DFT results

amorphous oxide with a metal composition of In:Ga:Zn = 5:1:3, O atom (bonded to 1 In, 1 Ga and 1 Zn; 2.64 Å from the defect) at an O vacancy holding one H (charge -1; as H on metal; the missing O was bonded to 4 In; nearest metals In at 1.7 Å, In at 1.8 Å, In at 2.2 Å, In at 2.4 Å and Zn at 3.2 Å)
functional: LAK on r2SCAN geometries
remark: such values missed their lab check; a learned potential made the glass; it may ionize in a larger cell; metals trap two of the electrons, and in HSE06 such forms are almost never as stable as charge +1; the sign means little, as η is near 1
oxygen-17 quadrupolar coupling C_Q: -4.34 MHz

the aqueous cleavage of the Ge-Ge bond of Ge(GeH3)3-GeH3 (a cluster model of germanium) by acid hydrolysis with H3O⁺, 3 further explicit waters, etchant at 1 mol/L, direct path with no adduct
functional: LC-ωPBE-D3(BJ)/SMD//B3LYP-D4
remark: this method missed its lab check
ΔG of the reactant complex vs. separated reactants (25 °C): 30.1 kJ mol⁻¹
Gibbs energy at 25 °C of the activated complex (forming Ge···O, breaking Ge···Ge, transfer of 2 H) minus that of the isolated reactants: 195.8 kJ mol⁻¹
ΔG of the product complex vs. separated reactants (25 °C): 59.5 kJ mol⁻¹

GaMe3 adsorbed on InP(100)-(2×2), ending in P dimers with one H each, coverage 0.72 per nm², intact
functional: r2SCAN+rVV10
remark: at best metastable, as a reacted form is lower in r2SCAN+rVV10
surface deformation energy: 0.08 eV
adsorbate preparation energy: 0.20 eV
interaction energy of the deformed adsorbate and surface: -1.24 eV
nonlocal dispersion component of E$_{ads}$: -0.33 eV

monoclinic ZrO2 (P21/c), Nb on Zr's site next to interstitial O, charge 0, spin 1/2, about C1 symmetry, nucleus: O with 3 Zr at 2.06 to 2.12 Å, 4.41 Å from the atom with the most spin
functional: HSE06
remark: this charge is never the stable one
PAW-sphere p spin population of the atom: 0.014 electrons